Calculated properties

Crystal	Space group	Theory	Remark	Energy of mixing from K2OsO2F4 and Rb2OsO2F4 in the C2/m structure [meV/atom]
OsKRbO$_2$F$_4$	Cm	DFT (LDA)	doubtful: it includes the strain energy of another functional's geometry	4.215